## Si(100)-(2×1), with one H on each dimer atom, after replacing 6.8 H per nm² by Br, 1.18 nm² cell
HSE06//r2SCAN+rVV10 results
remark: r2SCAN+rVV10 missed its lab check on level shifts
vacuum-referenced valence-band maximum (VBM) of the slab: -6.23 eV
LUMO level of the slab relative to vacuum: -4.54 eV

## aqueous reaction PH(O)(OCH2CH3)-OCH2CH3 + OH⁻ (P–O bond scission), 3 additional explicit water molecules, 1 M etchant, associative mechanism
PBE0-D3(BJ)/SMD//B3LYP-D4 results
remark: this method missed its lab check
G(reactant complex) − G(separated reactants) at 25 °C: 30.5 kJ/mol
Gibbs free energy change at 25 °C from the separated reactants to transition state 1 (P-O bond-forming step): 70.9 kJ/mol
Gibbs free energy of the intermediate (adduct) relative to the separated reactants at 25 °C: 45.5 kJ/mol
ΔG(separated reactants → TS2) for P–O bond cleavage with 2 transfers of H at 25 °C: 53.7 kJ/mol
product-complex free energy at 25 °C, referenced to the free reactants: -66.7 kJ/mol

## zinc-blende BP, H_P, neutral charge state, relaxed off-site H, defect density 1e20 cm^-3
PBEsol (partly with r2SCAN force constants) + T-matrix and Boltzmann transport results
remark: the same calculation in r2SCAN missed its lab check; from a small supercell, whose images affect the defect strongly
lattice thermal conductivity at 300 K with a boundary scattering length of 20 nm: 23.7 W/mK
lattice thermal conductivity at 300 K with a boundary scattering length of 100 nm: 47.3 W/mK
lattice thermal conductivity at 300 K with a boundary scattering length of 1000 nm: 80.7 W/mK

## unsupported (101) nanosheet comprising 5 cationic layers of t-HfO2 (P42/nmc), 2 oxygen per 45 Å² of each face exchanged for 2 fluorine apiece, indices for lattice parameters 3.6, 3.6 and 5.2 Å
r2SCAN+rVV10 results
remark: not checked against measurements; it may have no barrier to the lower form; only metastable; the k-mesh can miss a band edge
E_ea relative to the bulk conduction-band edge (mean of both sides): 4.04 eV

## Ti(CH3CH(CH3)O)2 adsorbed on Si/Ti-terminated Ti5Si3(0001)
rev-vdW-DF2 results
remark: the program warned about an electronic state
d(Ti_ads–Si_surf), shortest: 2.57 angstrom
shortest Ti(adsorbate)–Ti(surface) bond length: 2.61 angstrom
d(O_ads–Ti_surf), shortest: 2.03 angstrom
internal C-C bond length of the adsorbate: 1.52 angstrom
intra-adsorbate Ti–O bond length: 2.00 angstrom
intra-adsorbate C–O bond length: 1.45 angstrom

## vapor-phase oxidative addition (OA) step Co(CO)3 + NH3 → CoH(NH2)(CO)3
ωB97X-D3(BJ) results
remark: a species has a lower, rearranged form
Hirshfeld atomic charge q(Co) in the product: 0.01 e

## the reaction CH2OH* → CHOH* + H* on Si-terminated TaSi2(10-12)
RPBE//rev-vdW-DF2 results
remark: not checked against measurements; the surface itself rearranges
ΔE_r (each adsorbed species calculated separately): 0.57 eV

## C in Fd-3m, cubic, v_C–v_C pair, charge 0, spin 1, about C2 symmetry, nucleus: C with 3 C at 1.50 to 1.51 Å, 2.64 Å from the atom with the most spin, mean of 2 alike
PBEsol on HSE06 geometries results
remark: the ground state is unsure; may be spin-contaminated
A_iso(¹³C): 45.3 MHz
dipolar ¹³C hyperfine coupling constant T (A∥ = a_iso + 2T): 8.03 MHz
N↑ − N↓ in the atom's Voronoi cell: 0.158 electrons

## monoclinic ZrO2 in P21/c, monoclinic, v_O–v_O pair, charge +1, spin 1/2, on the O site with 4 Zr at a mean 2.21 Å and the O site with 3 Zr at a mean 2.09 Å, about C1 symmetry, nucleus: Zr with 6 O at 2.03 to 2.26 Å, with the most spin
HSE06 results
N↑ − N↓ in the atom's Voronoi cell: 0.260 electrons
spin-up minus spin-down s occupation in the atom's PAW sphere: 0.021 electrons
l = 1 component of the spin population in the atom's PAW sphere: 0.007 electrons
atomic d spin population ρ_d (PAW sphere): 0.090 electrons
N_f↑ − N_f↓ in the atom's PAW sphere: 0.001 electrons

## reaction Ir(CH2CHCH2)(CO)3* + O* → Ir(CO)3* + CH2CH(CH2)O* on the Ir(111) surface
optB88-vdW//rev-vdW-DF2 results
remark: this method puts whole depositions too far uphill; a bond is so stretched that an adsorbate may be little more than its pieces; a ligand is bound by another atom than usual
ΔE_r (each adsorbed species calculated separately): -0.14 eV

## bixbyite In2O3, Rh_In, most stable geometry for each charge state
HSE06 results
remark: the supercell may bias an open shell's anisotropy; not checked against measurements
(+1/0) charge transition level above the VBM at -1.5% hydrostatic volume change: 1.393 eV
(+1/0) charge transition level above the VBM at +1.5% hydrostatic volume change: 1.396 eV
charge transition level ε(+1/0) relative to the VBM at -2% biaxial strain in the (001) plane, most favorable defect orientation: 1.384 eV
charge transition level ε(+1/0) relative to the VBM at +2% biaxial strain in the (001) plane, most favorable defect orientation: 1.384 eV
CTL (+1/0) from the valence band edge at -1% strain, [110] uniaxial loading, most favourable orientation: 1.401 eV
CTL (+1/0) from the valence band edge at +1% strain, [110] uniaxial loading, most favourable orientation: 1.400 eV

## organosilicate glass (SiCOH) with one methyl group to three Si (modelled as Si30C10O55H30), reaction Si-O + NH3 → Si-NH2 + H-O of one molecule with one Si-O bond, at one 1.62 Å bond picked for a low transition state, with the attacked Si bonded to 4 O, and the leaving O to 2 Si at an angle of 122° to the bond, at the transition state
r2SCAN+rVV10 results
remark: the glass is a bond-switching model
imaginary frequency (rest of the glass fixed): 754 cm-1
interatomic distance from the attacked Si center to the leaving-group O: 2.04 angstrom
Si···N separation of the attacked centre and the guest molecule's N: 1.82 angstrom
interatomic distance between the reacting molecule's N and the migrating H: 1.37 angstrom
O(leaving)–H(transferred) distance: 1.13 angstrom